Simulation summary

Task: estimate the r2SCAN result for orthorhombic Ge3 Pd1 Pt5 (space group Amm2).
Answer: elastic Debye temperature 216.8 K